Computed values

crystal & space group & functional & bulk modulus [GPa] \\
\hline
Ti$_5$Ni$_4$P$_4$ & I4/m, No. 87 & r2SCAN & 195 \\
RbBaNbS$_4$ & P2$_1$/m, No. 11 & r²SCAN+rVV10 & 18 \\